Computed values

Calculations on the Pb4Cd2Se5Te(10-10) surface in P-3m1 (11.0 Å film) with GGA-PBEsol yield a γ_surf of 0.4 J m-2.
Calculations on a neutral Pt vacancy in Zr2PtPd5 in Pbam (32-atom cell, from the pure elements) with MS-PBEl (remark: doubtful: it includes the strain energy of another functional's geometry) yield an E_form of 2.9 eV.
With r²SCAN, we obtain for the Li_{Pd} defect (site 3 of 3) in vysotskite (palladium sulfide) (1 in 16) a lattice parameter a of 6.481 angstrom, a lattice parameter c of 6.660 angstrom, a mean distance between the dopant and its 4 nearest neighbours of 2.442 angstrom and a per-atom volume change ΔV/V_0 of 0.581 %.
Calculations on the In_{Sn} defect in AgSn2Bi in P2_1/m (1 in 12) with PET-OMat-S (machine-learned potential) yield a ΔE_sub of 0.0 eV.